Simulation summary

DFT-HSE06 run on Sn2As2Te5 (P-3m1) (remark: doubtful) finished: theoretical smallest direct gap = 0.287 eV
rev-vdW-DF2 run on 2H-stannic sulfide finished: electron effective mass = 0.39 m_0
PET-OMat-S (machine-learned potential) run on intermetallic Fe4Pd4Pt5 (I4/m) finished: compression modulus = 185 GPa
mBJ run on KSiO2H (Cmcm) (remark: doubtful) finished: directionally averaged hole effective mass (harmonic mean) = 8.617 m_0